Computed values

HSE06 predicts that zinc indium tin arsenide (ZnIn2SnAs4) [I-42m] has a computed minimum vertical gap between the valence and conduction bands of 0.49 eV and a computed E_g^SOC of 0.37 eV.
r²SCAN+rVV10 gives Tl2Cu2Hf3Se8 [C2/m] a computed minimum vertical gap between the valence and conduction bands of 0.88 eV.
HSE06 gives cesium dysprosium zinc oxide (CsDyZnO3) [Cmcm] (remark: 4f levels left out) a computed minimum vertical gap between the valence and conduction bands of 4.59 eV and a computed E_g^SOC of 4.48 eV.
HSE06 predicts that BeCu2S4Si [I-4] has a computed minimum vertical gap between the valence and conduction bands of 3.06 eV, a density of 3.62 g/cc and a signed distance to the hull of all other phases (positive above) of -21 meV/atom.
r²SCANh gives Bi2Mg4O9 [P-3c1] a computed minimum vertical gap between the valence and conduction bands of 2.81 eV, a density of 6.43 g/cc and a signed distance to the hull of all other phases (positive above) of 1 meV/atom.
HSE06 gives Ag2CuPSe4 [I-4] a computed minimum vertical gap between the valence and conduction bands of 1.29 eV.
HSE06 predicts that Al9NSb8 [P1] has a computed minimum vertical gap between the valence and conduction bands of 0.97 eV and a computed E_g^SOC of 0.82 eV.
HSE06 gives Ca6GeO8 [Fm-3m] a computed minimum vertical gap between the valence and conduction bands of 4.38 eV, a density of 3.53 g/cc and a signed distance to the hull of all other phases (positive above) of 72 meV/atom.
r²SCAN+rVV10 predicts that actinium aluminum sulfide (Ac3AlS6) [Cmc21] has a computed minimum vertical gap between the valence and conduction bands of 2.80 eV.
HSE06 gives NdOPZn [R-3m] (remark: 4f levels left out) a computed minimum vertical gap between the valence and conduction bands of 2.09 eV and a computed E_g^SOC of 1.96 eV.
HSE06 predicts that radium thulium oxide (RaTm2O4) [Cmcm] (remark: 4f levels left out) has a computed minimum vertical gap between the valence and conduction bands of 4.45 eV and a computed E_g^SOC of 4.32 eV.
HSE06 gives neptunium niobium oxide (NpNbO4) [C2/c] a computed minimum vertical gap between the valence and conduction bands of 1.76 eV.
HSE06 gives potassium palladium sulfide (K2PdS2) [Immm] a computed minimum vertical gap between the valence and conduction bands of 2.80 eV and a computed E_g^SOC of 2.24 eV.
r²SCAN+U predicts that Ba8Mn8O21 [Pm] has a computed minimum vertical gap between the valence and conduction bands of 1.52 eV and a computed E_g^SOC of 1.51 eV.
r²SCANh predicts that mercury beryllium selenide (Hg4BeSe5) [I-4] has a computed minimum vertical gap between the valence and conduction bands of 0.60 eV, a density of 7.65 g/cc and a signed distance to the hull of all other phases (positive above) of 20 meV/atom.
HSE06 predicts that barium erbium telluride (BaEr2Te4) [Pnma] (remark: 4f levels left out) has a computed minimum vertical gap between the valence and conduction bands of 1.34 eV and a computed E_g^SOC of 1.11 eV.